Simulation summary

[DFT-HSE06] α-GaN, B–Al complex (BGa–AlGa), charge +1, spin 1/2, about Cs symmetry, nucleus: Ga with 4 N at 1.93 to 2.05 Å, 5.23 Å from the atom with the most spin, mean of 2 alike (remark: the isotropic part lacks core polarization): isotropic ⁶⁹Ga hyperfine coupling a = -6.88 MHz, axial ⁶⁹Ga hyperfine coupling b (A∥ = a + 2b) = 0.96 MHz
[r²SCAN on HSE06 geometries] β-Ga2O3 (C2/m), Ca on Ga's site next to Li on Ga's site, charge -2, spin 1/2, on the Ga site with 4 O at a mean 1.84 Å and the Ga site with 6 O at a mean 2.00 Å, about C1 symmetry, nucleus: Ga with 6 O at 1.93 to 2.03 Å, 1.93 Å from the atom with the most spin (remark: the isotropic part lacks core polarization; in a test radical the isotropic part was over 25% off the all-electron value): isotropic ⁶⁹Ga hyperfine coupling a = -87.2 MHz, axial ⁶⁹Ga hyperfine coupling b (A∥ = a + 2b) = -0.98 MHz